Computed values

At the GAM level, a neutral v<sub>In</sub> center (site 4 of 4) in In<sub>9</sub>SnBi<sub>2</sub> (space group P4/mmm, no. 123) (vs. pure elements, 24 atoms/cell) (remark: doubtful: it includes the strain energy of another functional's geometry) shows a formation energy of 0.6 eV.
At the hybrid DFT (HSE06) level, a neutral Sn<sub>Ge</sub> center (site 2 of 4) in SnSi<sub>5</sub>C<sub>2</sub>Ge<sub>4</sub> (space group P1, no. 1) (vs. pure elements, 24 atoms/cell) (remark: doubtful: it includes the strain energy of another functional's geometry) shows a formation energy of 0.8 eV.